DFT results

[DFT-PBE] Ta3Nb2C5 (C2/m): DOS near EF (about ±0.2 eV) = 0.337 states/eV per atom
[RPBE] WMoCo6 (P-6m2), +1% biaxial strain in the (0001) plane, other dimensions held: DOS near EF (about ±0.2 eV) = 0.721 states/eV per atom, spin polarization near EF = -11.09 %, maximum site-projected spin moment = 0.331 μ_B
[optB86b-vdW] thorium hexaboride (ThB6) (Pm-3m), +0.8% biaxial strain in the (001) plane: DOS near EF (about ±0.2 eV) = 0.235 states/eV per atom
[DFT-r2SCAN] SiSn (Fm-3m): DOS near EF (about ±0.2 eV) = 0.512 states/eV per atom, average band velocity magnitude at EF = 12.93 10⁵ m/s, relative energy E_rel (reference: C222 structure) = 4.50 meV atom⁻¹
[DFT-PBE] GeSiCSn (Pmm2): DOS near EF (about ±0.2 eV) = 0.268 states/eV per atom, average band velocity magnitude at EF = 8.364 10⁵ m/s
[revTPSS] CuNiSn2 (P-3m1): DOS near EF (about ±0.2 eV) = 0.397 states/eV per atom, average band velocity magnitude at EF = 8.598 10⁵ m/s
[LAK] Al2SrSi2 (P-3m1): DOS near EF (about ±0.2 eV) = 0.040 states/eV per atom
[PBE+D3(BJ)] CsTlI3 (Pm-3m): DOS near EF (about ±0.2 eV) = 0.270 states/eV per atom
[DFT-r2SCAN] Ni2CoCrB4 (Pm), +1.5% biaxial strain in the (001) plane, other dimensions held: DOS near EF (about ±0.2 eV) = 0.464 states/eV per atom
[SCAN] Pd2Ge (P63/mmc): DOS near EF (about ±0.2 eV) = 0.462 states/eV per atom
[GFN1-xTB (tight binding)] WNbSe4 (P-6m2), -4.5% uniaxial strain along [1-100], other dimensions held (remark: doubtful: it relaxed to a cell whose proportions differ from the given one's by over 8%): DOS near EF (about ±0.2 eV) = 0.737 states/eV per atom, strain-induced change in total energy = 14.05 meV atom⁻¹, σ (uniaxial, tension positive) = -5.547 GPa
[vdW-DF-cx] Si4GeSn3 (Cm): DOS near EF (about ±0.2 eV) = 0.030 states/eV per atom
[DFT-PBEsol] face-centered cubic titanium: DOS near EF (about ±0.2 eV) = 1.639 states/eV per atom, average band velocity magnitude at EF = 3.589 10⁵ m/s, Hill shear modulus = 38.31 GPa, VRH Young's modulus = 103.4 GPa, elastic stiffness constant C11 = 140.8 GPa, elastic stiffness constant C12 = 102.0 GPa [experimental value: Ti (P63/mmc): shear modulus = 43.8 GPa (293 K), Young's modulus = 103 GPa (298 K, wire)]
[r2SCAN+rVV10] WSi3C4 (P3m1): DOS near EF (about ±0.2 eV) = 0.220 states/eV per atom
[DFT (LDA)] Ru2LaRbO6 (P4/mmm), on the lattice of KLaRu2O6: DOS near EF (about ±0.2 eV) = 0.737 states/eV per atom, maximum site-projected spin moment = 0.000 μ_B
[DFT-PBE] MnTiLa2S6 (Fm-3m): DOS near EF (about ±0.2 eV) = 0.351 states/eV per atom, spin polarization near EF = -8.26 %, maximum site-projected spin moment = 3.246 μ_B
[DFT-r2SCAN] L10 MnGa (P4/mmm), at 9 GPa: DOS near EF (about ±0.2 eV) = 0.388 states/eV per atom, average band velocity magnitude at EF = 6.350 10⁵ m/s, spin polarization near EF = -29.19 %, maximum site-projected spin moment = 2.837 μ_B
[DFT-PBEsol] Ga2Co3Fe3C (P4mm), +0.5% biaxial strain in the (001) plane: DOS near EF (about ±0.2 eV) = 0.706 states/eV per atom, spin polarization near EF = -59.66 %, maximum site-projected spin moment = 2.469 μ_B
[MS2] MoNb (Pm-3m): DOS near EF (about ±0.2 eV) = 0.585 states/eV per atom, average band velocity magnitude at EF = 8.370 10⁵ m/s
[DFT-PBE] Sr2HfNbO6 (P4/mmm), +2.25% uniaxial strain along [001], other dimensions held: DOS near EF (about ±0.2 eV) = 0.285 states/eV per atom, strain-induced change in total energy = 6.508 meV atom⁻¹, σ (uniaxial, tension positive) = 6.792 GPa
[DFT-PBE] Al5Mo3 (P4/mmm), +4.5% shear strain between [110] and [001]: DOS near EF (about ±0.2 eV) = 0.702 states/eV per atom, strain-induced change in total energy = 7.693 meV atom⁻¹, τ = 3.548 GPa
[SCAN] InGaNAs (P3m1), +2.4% biaxial strain in the (0001) plane: DOS near EF (about ±0.2 eV) = 0.250 states/eV per atom, average band velocity magnitude at EF = 3.812 10⁵ m/s
[DFT-PBEsol] InNi2Sb (Pmn2_1), +1.8% shear strain between [001] and [010] (remark: doubtful: the k-mesh, or the interpolation on it, may be too coarse): DOS near EF (about ±0.2 eV) = 0.381 states/eV per atom
[DFT-PBEsol] Ti2SiGe (Pmmm), -0.5% biaxial strain in the (001) plane: DOS near EF (about ±0.2 eV) = 0.597 states/eV per atom, strain-induced change in total energy = 0.531 meV atom⁻¹, mean biaxial stress (tension positive) = -1.044 GPa